Task: estimate the MS2 result for La3ZnCdSn2 (Imm2) (remark: doubtful: it includes the strain energy of another functional's geometry).
Answer: ΔH_mix relative to La3Zn2Sn2 (Immm) and La3Cd2Sn2 (Immm) 2.881 meV atom⁻¹